Relaxed structures from a DFT study of these cases:
- the reaction Ba* + F* + HCOOH(g) → Ba(HCOO)* + HF(g) at a top Ba atom (originally bonded to 7 F) on BaF2(111)
- the reaction Ba(HCOO)* + F* → Ba vacancy + BaF(HCOO)(g) at a top Ba atom (originally bonded to 7 F) on BaF2(111)
- the reaction Ba* + 2 F* → Ba vacancy + BaF2(g) at a top Ba atom (originally bonded to 7 F) on BaF2(111)
- the reaction Ba* + 2 F* + HCOOH(g) → Ba vacancy + BaF(HCOO)(g) + HF(g) at a top Ba atom (originally bonded to 7 F) on BaF2(111)
- the etch reaction BaF2(s) + HCOOH(g) → BaF(HCOO)(g) + HF(g) of bulk BaF2 (Fm-3m)
- a top Ba atom (originally bonded to 7 F) carrying 1 HCOO (the surface has 1 F fewer) on BaF2(111)

They can include metastable forms and reference structures, such as a clean host or a free molecule. Learned potentials proposed many of the starting structures, and made any amorphous part.

A slab (27 Ba, 1 C, 53 F, 1 H and 2 O atoms), relaxed in r2SCAN+rVV10 with the first 18 atoms held:
84
Lattice="13.0726 0 0 6.5363 11.3212 0 0 0 27.5" pbc="T T F"
F 0 -0.001 6
F 4.357 -0.001 6
F 8.715 -0.001 6
F 2.179 3.773 6
F 6.536 3.773 6.001
F 10.894 3.773 6.001
F 4.357 7.547 6.001
F 8.715 7.547 6.001
F 13.072 7.547 6
Ba 4.357 2.515 6.801
Ba 8.715 2.515 6.802
Ba 13.072 2.515 6.801
Ba 6.536 6.289 6.801
Ba 10.893 6.289 6.801
Ba 15.251 6.289 6.801
Ba 8.715 10.063 6.801
Ba 13.072 10.063 6.801
Ba 17.43 10.063 6.801
F 2.179 1.257 7.708
F 6.535 1.257 7.7
F 10.894 1.258 7.706
F 4.359 5.033 7.717
F 8.714 5.031 7.706
F 13.072 5.03 7.706
F 6.535 8.803 7.717
F 10.893 8.805 7.7
F 15.251 8.805 7.704
F 4.355 2.519 9.438
F 8.715 2.515 9.434
F 13.074 2.514 9.441
F 6.539 6.288 9.441
F 10.894 6.288 9.434
F 15.25 6.286 9.437
F 8.71 10.062 9.438
F 13.072 10.062 9.429
F 17.432 10.065 9.436
Ba 2.178 1.258 10.35
Ba 6.534 1.254 10.332
Ba 10.895 1.256 10.349
Ba 8.714 5.031 10.343
Ba 13.074 5.03 10.349
Ba 10.895 8.808 10.333
Ba 15.252 8.804 10.344
Ba 4.361 5.042 10.365
Ba 6.528 8.796 10.365
F 8.713 0.003 11.248
F 13.068 7.547 11.249
F 2.193 3.78 11.271
F 6.539 3.763 11.252
F 10.883 3.779 11.259
F 8.724 7.549 11.254
F 17.42 7.553 11.25
F 6.537 11.305 11.271
F 10.893 11.32 11.251
F 2.178 1.258 12.986
F 6.531 1.251 12.972
F 10.896 1.273 12.978
F 13.061 5.021 12.979
F 4.425 5.067 13.037
F 8.674 5.054 12.993
F 6.539 8.728 13.036
F 10.895 8.811 12.974
F 15.224 8.82 12.985
Ba 4.354 0.001 13.889
Ba 8.708 0.005 13.885
Ba 6.549 3.71 13.878
Ba 2.183 3.777 13.901
Ba 10.894 3.773 13.894
Ba 13.064 7.549 13.887
Ba 8.773 7.566 13.88
Ba 6.535 11.315 13.901
Ba 17.352 7.593 13.953
F 15.196 6.276 14.633
F 17.412 10.118 14.628
F 4.365 2.506 14.678
F 8.719 2.507 14.68
F 13.075 2.514 14.678
F 10.902 6.289 14.681
F 8.726 10.06 14.678
F 13.061 10.069 14.68
O 6.761 6.154 15.202
C 6.244 6.455 16.336
O 5.202 7.094 16.507
H 6.799 6.1 17.23

A slab (27 Ba, 1 C, 53 F, 1 H and 2 O atoms), relaxed in r2SCAN+rVV10 with the first 18 atoms held:
84
Lattice="13.0726 0 0 6.5363 11.3212 0 0 0 27.5" pbc="T T F"
F 0 -0.001 6
F 4.357 -0.001 6
F 8.715 -0.001 6
F 2.179 3.773 6
F 6.536 3.773 6.001
F 10.894 3.773 6.001
F 4.357 7.547 6.001
F 8.715 7.547 6.001
F 13.072 7.547 6
Ba 4.357 2.515 6.801
Ba 8.715 2.515 6.802
Ba 13.072 2.515 6.801
Ba 6.536 6.289 6.801
Ba 10.893 6.289 6.801
Ba 15.251 6.289 6.801
Ba 8.715 10.063 6.801
Ba 13.072 10.063 6.801
Ba 17.43 10.063 6.801
F 2.177 1.258 7.705
F 6.536 1.257 7.705
F 10.895 1.257 7.706
F 4.359 5.031 7.717
F 8.712 5.032 7.718
F 13.072 5.031 7.708
F 6.536 8.804 7.706
F 10.894 8.804 7.7
F 15.251 8.804 7.7
F 4.354 2.516 9.437
F 8.717 2.516 9.436
F 13.072 2.518 9.441
F 6.536 6.292 9.441
F 10.891 6.285 9.438
F 15.253 6.285 9.438
F 8.714 10.063 9.433
F 13.073 10.062 9.428
F 17.43 10.063 9.433
Ba 2.179 1.259 10.349
Ba 6.536 1.259 10.344
Ba 10.894 1.258 10.349
Ba 13.072 5.03 10.35
Ba 6.536 8.804 10.343
Ba 10.897 8.805 10.332
Ba 15.247 8.805 10.332
Ba 4.368 5.029 10.365
Ba 8.703 5.028 10.365
F 10.891 11.316 11.248
F 15.253 11.317 11.248
F 2.192 3.782 11.272
F 6.536 3.761 11.25
F 10.88 3.781 11.271
F 13.072 7.546 11.251
F 8.722 7.554 11.253
F 17.422 7.554 11.253
F 6.535 11.308 11.259
F 6.536 1.226 12.985
F 2.163 1.252 12.978
F 10.907 1.252 12.978
F 13.072 5.031 12.986
F 4.422 5.072 13.037
F 8.65 5.071 13.037
F 6.536 8.758 12.992
F 10.901 8.803 12.973
F 15.244 8.804 12.973
Ba -0.001 0 13.895
Ba 2.184 3.775 13.901
Ba 10.887 3.775 13.9
Ba 13.072 7.544 13.889
Ba 8.762 7.589 13.879
Ba 17.382 7.589 13.879
Ba 10.892 11.312 13.886
Ba 15.252 11.312 13.887
Ba 6.535 3.684 13.955
F 4.318 2.472 14.629
F 8.753 2.474 14.633
F 13.072 2.518 14.679
F 10.897 6.3 14.678
F 15.247 6.301 14.678
F 13.072 10.05 14.681
F 8.719 10.07 14.68
F 17.425 10.07 14.681
O 6.539 6.549 15.2
C 6.527 5.954 16.337
O 6.505 4.733 16.511
H 6.537 6.617 17.228

A slab (27 Ba, 1 C, 53 F, 1 H and 2 O atoms), relaxed in r2SCAN+rVV10 with the first 18 atoms held:
84
Lattice="13.0726 0 0 6.5363 11.3212 0 0 0 27.5" pbc="T T F"
F 0 -0.001 6
F 4.357 -0.001 6
F 8.715 -0.001 6
F 2.179 3.773 6
F 6.536 3.773 6.001
F 10.894 3.773 6.001
F 4.357 7.547 6.001
F 8.715 7.547 6.001
F 13.072 7.547 6
Ba 4.357 2.515 6.801
Ba 8.715 2.515 6.802
Ba 13.072 2.515 6.801
Ba 6.536 6.289 6.801
Ba 10.893 6.289 6.801
Ba 15.251 6.289 6.801
Ba 8.715 10.063 6.801
Ba 13.072 10.063 6.801
Ba 17.43 10.063 6.801
F 2.179 1.256 7.694
F 6.537 1.258 7.709
F 10.892 1.258 7.709
F 4.356 5.033 7.715
F 8.715 5.031 7.71
F 13.073 5.033 7.715
F 6.536 8.803 7.705
F 10.894 8.803 7.705
F 15.251 8.804 7.699
F 4.361 2.518 9.437
F 8.714 2.519 9.443
F 13.069 2.518 9.437
F 6.535 6.286 9.438
F 10.894 6.286 9.438
F 15.251 6.29 9.439
F 8.715 10.056 9.429
F 13.072 10.064 9.434
F 17.43 10.064 9.434
Ba 2.179 1.25 10.321
Ba 6.534 8.8 10.344
Ba 10.895 8.8 10.343
Ba 15.251 8.806 10.34
Ba 6.542 1.258 10.357
Ba 10.888 1.258 10.356
Ba 4.353 5.038 10.361
Ba 8.714 5.031 10.353
Ba 13.076 5.037 10.359
F 2.178 3.757 11.243
F 6.537 11.317 11.242
F 10.894 11.317 11.242
F 6.523 3.785 11.273
F 10.905 3.785 11.272
F 8.715 7.546 11.261
F 4.362 7.553 11.267
F 13.066 7.552 11.267
F 15.251 11.31 11.277
F 2.18 1.23 12.955
F 6.541 1.269 12.987
F 10.889 1.271 12.986
F 8.714 5.03 12.995
F 4.292 5.069 13.027
F 13.135 5.068 13.023
F 15.25 8.748 12.952
F 6.535 8.791 12.987
F 10.896 8.791 12.987
Ba 2.178 3.676 13.874
Ba 6.531 3.777 13.902
Ba 10.898 3.777 13.901
Ba 8.715 7.543 13.897
Ba 13.06 7.6 13.914
Ba 17.443 7.604 13.917
Ba 6.542 11.318 13.873
Ba 10.89 11.317 13.874
Ba 15.252 11.289 13.932
F 13.03 10.094 14.625
F 17.475 10.1 14.618
F 4.363 2.494 14.681
F 8.715 2.517 14.687
F 13.066 2.494 14.68
F 6.527 6.298 14.694
F 10.902 6.299 14.693
F 8.716 10.057 14.681
O 15.231 5.978 15.261
O 15.291 8.081 15.98
C 15.256 6.856 16.183
H 15.244 6.482 17.227

A slab (27 Ba, 1 C, 53 F, 1 H and 2 O atoms), relaxed in r2SCAN+rVV10 with the first 18 atoms held:
84
Lattice="13.0726 0 0 6.5363 11.3212 0 0 0 27.5" pbc="T T F"
F 0 -0.001 6
F 4.357 -0.001 6
F 8.715 -0.001 6
F 2.179 3.773 6
F 6.536 3.773 6.001
F 10.894 3.773 6.001
F 4.357 7.547 6.001
F 8.715 7.547 6.001
F 13.072 7.547 6
Ba 4.357 2.515 6.801
Ba 8.715 2.515 6.802
Ba 13.072 2.515 6.801
Ba 6.536 6.289 6.801
Ba 10.893 6.289 6.801
Ba 15.251 6.289 6.801
Ba 8.715 10.063 6.801
Ba 13.072 10.063 6.801
Ba 17.43 10.063 6.801
F 2.18 1.258 7.705
F 6.536 1.257 7.71
F 10.892 1.258 7.709
F 4.355 5.031 7.715
F 8.715 5.029 7.709
F 13.073 5.032 7.699
F 6.537 8.805 7.694
F 10.895 8.805 7.705
F 15.25 8.803 7.714
F 4.36 2.517 9.438
F 8.711 2.514 9.443
F 13.071 2.514 9.434
F 6.535 6.284 9.438
F 10.892 6.288 9.435
F 15.25 6.289 9.439
F 8.72 10.066 9.43
F 13.075 10.064 9.438
F 17.426 10.064 9.437
Ba 2.181 1.261 10.344
Ba 13.071 5.03 10.34
Ba 6.542 8.808 10.321
Ba 10.898 8.805 10.343
Ba 6.535 1.257 10.353
Ba 10.89 1.262 10.356
Ba 4.349 5.031 10.361
Ba 8.717 5.026 10.357
Ba 15.248 8.798 10.359
F 0.003 0.001 11.242
F 8.718 7.548 11.243
F 4.371 7.555 11.243
F 4.358 -0.001 11.26
F 2.176 3.765 11.267
F 6.519 3.778 11.274
F 10.903 3.779 11.278
F 13.065 7.549 11.268
F 15.246 11.304 11.272
F 2.19 1.265 12.987
F 6.536 1.258 12.995
F 10.879 1.255 12.986
F 8.707 5.02 12.988
F 4.291 5.068 13.027
F 13.122 5.06 12.952
F 15.25 8.732 13.023
F 6.56 8.817 12.956
F 10.907 8.809 12.987
Ba 4.361 0.001 13.897
Ba 15.208 3.733 13.917
Ba 6.53 3.775 13.902
Ba 10.921 3.788 13.933
Ba 13.02 7.531 13.915
Ba 4.441 7.596 13.874
Ba 8.716 7.551 13.874
Ba 6.541 11.317 13.873
Ba 15.25 11.314 13.901
F 13.063 2.457 14.618
F 10.845 6.309 14.626
F 4.345 2.518 14.695
F 8.713 2.514 14.687
F 6.557 6.294 14.681
F 13.068 10.05 14.693
F 8.72 10.064 14.681
F 17.445 10.079 14.68
O 15.511 6.463 15.262
O 13.719 5.358 15.98
C 14.762 6 16.183
H 15.081 6.195 17.227

A molecule (1 Ba, 1 C, 1 F, 1 H and 2 O atoms), relaxed in r2SCAN+rVV10:
6
pbc="F F F"
Ba 1.752 -0.247 -0.094
F 2.627 -0.592 1.887
O -0.698 -0.979 -0.501
C -1.111 0.212 -0.45
O -0.375 1.219 -0.256
H -2.195 0.387 -0.587
